compound & symmetry & method & result \\
\hline
HfInN2 & P4/mmm, tetragonal & r²SCAN & volumetric mass density 10.79 g/cm^3; average nearest-neighbor distance ⟨dNN⟩ 2.299 angstrom; average distance from Hf to its 6 nearest neighbors 2.312 angstrom; average distance from In to its 6 nearest neighbors 2.312 angstrom \\
MgCdZn2Te4 & R3m & r²SCAN & volumetric mass density 5.123 g/cm^3; average nearest-neighbor distance ⟨dNN⟩ 2.694 angstrom; length of lattice vector a 4.452 angstrom; c-axis length 44.06 angstrom; ⟨dNN⟩ (Te site, 4-fold coordination) 2.737 angstrom \\
HfIrAuSn & I-4m2, tetragonal & r²SCAN & volumetric mass density 15.66 g/cm^3; average nearest-neighbor distance ⟨dNN⟩ 2.887 angstrom; length of lattice vector a 4.441 angstrom; c-axis length 7.380 angstrom; ⟨dNN⟩ (Au site, 12-fold coordination) 2.971 angstrom \\
Pb4Hg2Se4TeS & Cm, monoclinic & r²SCAN & volumetric mass density 6.899 g/cm^3; average nearest-neighbor distance ⟨dNN⟩ 2.794 angstrom; length of lattice vector a 15.43 angstrom; lattice parameter b 4.695 angstrom; c-axis length 11.34 angstrom; β angle of the conventional unit cell 90.31 degrees \\
CuHg2AlSe4 & I-4, tetragonal & r²SCAN & volumetric mass density 6.644 g/cm^3; average nearest-neighbor distance ⟨dNN⟩ 2.479 angstrom; length of lattice vector a 5.915 angstrom; c-axis length 11.54 angstrom; ⟨dNN⟩ (Se site, 4-fold coordination) 2.548 angstrom \\
Ca2VI6 & P-31m, trigonal & HSE06+D3 & volumetric mass density 4.186 g/cm^3; average nearest-neighbor distance ⟨dNN⟩ 2.946 angstrom; length of lattice vector a 7.573 angstrom; c-axis length 7.128 angstrom; average distance from Ca to its 6 nearest neighbors 3.125 angstrom \\
Mg2Sn3S3Se2 & R-3m, rhombohedral & HSE06 & volumetric mass density 4.744 g/cm^3; average nearest-neighbor distance ⟨dNN⟩ 2.788 angstrom; length of lattice vector a 4.010 angstrom; c-axis length 49.68 angstrom; ⟨dNN⟩ (Sn site, 6-fold coordination) 2.930 angstrom \\
AuGe & P63/mmc & PBEsol & volumetric mass density 11.61 g/cm^3; average nearest-neighbor distance ⟨dNN⟩ 2.698 angstrom; length of lattice vector a 4.010 angstrom; ⟨dNN⟩ (Ge site, 6-fold coordination) 2.698 angstrom \\
LiSnP & P63mc, hexagonal & r²SCAN & volumetric mass density 4.176 g/cm^3; average nearest-neighbor distance ⟨dNN⟩ 2.743 angstrom; length of lattice vector a 4.827 angstrom; c-axis length 6.172 angstrom; ⟨dNN⟩ (Sn site, 10-fold coordination) 3.024 angstrom \\
Hf2PtSe3STe2 & Cm & r2SCAN+D3(BJ) & volumetric mass density 7.864 g/cm^3; average nearest-neighbor distance ⟨dNN⟩ 2.579 angstrom; length of lattice vector a 19.03 angstrom; lattice parameter b 3.788 angstrom; c-axis length 6.310 angstrom; β angle of the conventional unit cell 91.80 degrees \\
Cs2MgPbS4 & I-42m & HSE06 & volumetric mass density 4.170 g/cm^3; average nearest-neighbor distance ⟨dNN⟩ 2.748 angstrom; length of lattice vector a 8.472 angstrom; c-axis length 6.941 angstrom; ⟨dNN⟩ (S site, 2-fold coordination) 2.513 angstrom \\
RbLi2H3 & I4/mmm, tetragonal & r²SCAN & volumetric mass density 2.138 g/cm^3; average nearest-neighbor distance ⟨dNN⟩ 2.120 angstrom; average distance from Li to its 5 nearest neighbors 2.044 angstrom \\